Relaxed structures from a DFT study of these cases:
- the reaction Zr(NMe3)* + NMe3(g) → Zr(NMe3)2* at the added Zr atom (originally bonded to 6 F) on β-ZrF4(100) with one added ZrF4 unit
- the reaction Zr(NMe3)2* + 4 F* → ZrF4(NMe3)2(g) at the added Zr atom (originally bonded to 6 F) on β-ZrF4(100) with one added ZrF4 unit
- the reaction Zr* + 4 F* → ZrF4(g) at the added Zr atom (originally bonded to 6 F) on β-ZrF4(100) with one added ZrF4 unit
- the reaction Zr* + 4 F* + 2 NMe3(g) → ZrF4(NMe3)2(g) at the added Zr atom (originally bonded to 6 F) on β-ZrF4(100) with one added ZrF4 unit
- the etch reaction ZrF4(s) + 2 NMe3(g) → ZrF4(NMe3)2(g) of bulk ZrF4 (C2/c)
- the added Zr atom (originally bonded to 6 F) carrying 1 NMe3 on β-ZrF4(100) with one added ZrF4 unit
- the added Zr atom (originally bonded to 6 F) carrying 2 NMe3 on β-ZrF4(100) with one added ZrF4 unit

They can include metastable forms and reference structures, such as a clean host or a free molecule. Learned potentials proposed many of the starting structures, and made any amorphous part.

A slab (C6F132H18N2Zr33), relaxed in r2SCAN+rVV10 with the first 54 atoms held:
191
Lattice="12.5928 0 0 3.1541 12.1914 0 0 0 35" pbc="T T F"
F 8.293 0.229 6.013
F 3.203 1.425 6
F 3.574 6.325 6.014
F 11.076 7.521 6
F 10.513 4.226 6.604
F 6.764 6.041 6.618
F 5.794 10.322 6.604
F 14.638 12.137 6.617
F 1.495 4.386 6.896
F 9.369 10.482 6.896
F 5.878 0.895 7.079
F 13.751 6.991 7.079
F 4.005 3.724 7.285
F 11.879 9.819 7.285
Zr 4.113 1.719 7.613
Zr 2.83 5.574 7.57
Zr 11.987 7.815 7.613
Zr 10.704 11.67 7.57
F 10.845 2.102 8.087
F 6.126 8.197 8.088
F 8.74 5.354 8.188
F 4.021 11.45 8.188
F 11.486 5.972 8.32
F 6.767 12.068 8.32
F 4.787 5.819 8.4
F 12.66 11.915 8.4
Zr 11.532 0.152 8.48
Zr 10.416 4.125 8.471
Zr 6.812 6.248 8.48
Zr 5.697 10.221 8.471
F 7.436 0.999 9.049
F 2.662 2.151 9
F 2.717 7.094 9.049
F 10.536 8.247 9.001
F 0.376 1.393 9.327
F 5.309 2.244 9.284
F 8.855 3.015 9.265
F 12.305 3.808 9.312
F 6.688 4.335 9.289
F 8.249 7.488 9.327
F 13.182 8.34 9.285
F 4.135 9.111 9.265
F 7.586 9.904 9.312
F 14.561 10.431 9.289
F 2.225 4.56 9.396
F 10.1 10.656 9.396
F 10.72 0.757 10.428
Zr 7.088 2.545 10.386
Zr 1.327 2.974 10.4
F 10.132 5.055 10.414
F 6.001 6.853 10.428
Zr 2.369 8.641 10.386
Zr 9.201 9.069 10.4
F 5.413 11.15 10.414
F 1.845 1.186 11.446
F 14.066 7.054 11.439
F 6.212 0.966 11.46
F 8.644 1.639 11.482
F 3.086 3.342 11.491
F 5.614 3.489 11.543
F 8.03 4.051 11.454
F 13.38 4.647 11.53
F 9.709 7.296 11.452
F 3.919 7.739 11.506
F 10.98 9.44 11.476
F 3.31 10.145 11.471
F 8.687 10.742 11.546
F 12.301 2.448 11.579
F 7.56 8.558 11.563
F 13.492 9.567 11.551
Zr 9.383 5.389 12.334
F 7.491 6.188 12.349
Zr 4.67 11.488 12.341
F 12.222 0.094 12.365
Zr 10.606 1.466 12.372
F 10.312 3.487 12.356
Zr 5.895 7.558 12.37
F 5.572 9.58 12.388
F 5.08 5.699 12.771
F 11.387 5.691 12.783
F 6.672 11.774 12.787
F 12.983 11.778 12.759
F 2.678 5.165 13.126
F 10.589 11.31 13.111
F 4.592 1.786 13.153
Zr 4.3 3.812 13.167
Zr 13.397 5.976 13.152
F 12.486 7.885 13.205
Zr 12.164 9.916 13.155
Zr 8.689 12.092 13.179
F 2.22 7.362 13.913
F 1.511 0.649 13.97
F 6.873 1.267 14.026
F 9.281 1.805 13.959
F 2.651 2.83 14.041
F 6.215 3.653 14.042
F 13.065 4.01 14.015
F 8.652 4.323 13.977
F 9.37 6.737 13.968
F 4.617 7.912 14.023
F 10.503 8.961 13.987
F 14.104 9.756 14.038
F 8.398 10.189 14.037
F 3.923 10.424 14.047
F 11.799 1.83 14.106
F 7.115 7.944 14.075
F 4.843 0.226 15.148
Zr 0.981 2.302 15.136
Zr 7.825 2.779 15.143
F 4.128 4.573 15.099
F 12.837 6.228 15.11
Zr 8.87 8.395 15.141
Zr 3.067 8.812 15.078
F 12.042 10.692 15.107
F 9.6 3.135 16.132
F 10.632 7.589 16.093
F 0.288 0.628 16.247
F 8.206 0.947 16.184
F 2.643 1.46 16.238
F 3.503 7.043 16.215
F 13.917 8.288 16.158
F 6.083 2.314 16.29
F 1.85 3.903 16.253
F 7.46 4.436 16.291
F 4.745 9.292 16.26
F 7.407 9.364 16.25
F 9.787 9.947 16.302
F 8.27 6.904 16.409
F 12.155 2.998 16.492
F 15.155 10.336 16.456
Zr 12.388 7.208 17.049
Zr 11.226 11.246 17.031
Zr 4.542 1.193 17.072
Zr 3.336 5.126 17.051
F 5.348 5.444 17.166
F 11.494 5.369 17.158
F 13.273 11.881 17.185
F 6.755 11.523 17.346
F 4.012 3.183 17.416
F 12.029 9.332 17.377
F 9.376 12.152 17.401
F 14.094 6.086 17.466
F 6.238 7.65 17.581
Zr 6.06 9.649 17.816
Zr 15.164 11.818 17.881
Zr 10.706 3.502 17.961
Zr 7.243 5.721 18.023
F 9.231 4.947 18.166
F 4.457 11.049 18.227
F 11.848 1.504 18.511
F 9.389 2.295 18.628
F 6.904 4.067 18.886
F 3.403 5.263 18.937
F 12.181 7.271 18.928
F 11.365 11.37 18.907
F 4.442 1.159 18.955
F 7.616 9.498 19.057
F 8.295 7.06 19.222
F 11.61 4.031 19.54
F 5.303 8.924 19.529
F 14.654 10.899 19.455
H 10.044 9.08 19.561
F 6.071 6.366 19.684
H 10.231 6.827 20.406
C 9.963 9.465 20.575
H 9.368 10.376 20.573
H 3.47 8.057 20.74
Zr 7.019 7.946 20.769
H 10.968 9.69 20.943
H 4.247 5.851 21.073
C 10.18 7.232 21.411
N 9.326 8.443 21.431
H 11.193 7.5 21.727
C 3.813 8.354 21.727
H 4.089 9.406 21.712
F 6.774 9.631 21.673
C 4.582 6.111 22.073
H 9.769 6.487 22.086
F 7.5 6.597 22.05
N 4.98 7.536 22.115
H 5.433 5.49 22.34
H 3.002 8.2 22.447
H 3.766 5.941 22.784
C 9.294 8.951 22.818
H 8.74 9.885 22.854
H 10.317 9.117 23.172
C 5.329 7.88 23.509
H 8.812 8.214 23.459
H 5.59 8.934 23.57
H 6.17 7.271 23.834
H 4.471 7.68 24.161

A molecule (C6F4H18N2Zr), relaxed in r2SCAN+rVV10:
31
C6F4H18N2Zr
Zr 0.285 -1.177 -0.327
F 1.664 -2.029 -1.395
F -0.461 -2.936 0.018
F -0.918 -0.25 -1.547
F 1.112 -0.552 1.324
N -1.691 -0.707 1.119
C -1.534 -1.393 2.411
C -2.913 -1.192 0.46
C -1.793 0.74 1.341
H -1.441 -2.463 2.234
H -2.404 -1.205 3.053
H -0.634 -1.033 2.905
H -3.791 -1.001 1.091
H -3.035 -0.684 -0.494
H -2.821 -2.262 0.286
H -0.886 1.094 1.831
H -1.912 1.244 0.382
H -2.655 0.981 1.976
N 1.685 0.73 -1.113
C 1.134 1.983 -0.584
C 3.066 0.56 -0.637
C 1.684 0.774 -2.584
H 1.14 1.947 0.505
H 0.112 2.106 -0.941
H 1.729 2.844 -0.913
H 3.697 1.388 -0.984
H 3.46 -0.38 -1.021
H 3.072 0.531 0.451
H 2.309 1.602 -2.943
H 0.665 0.907 -2.94
H 2.077 -0.167 -2.966
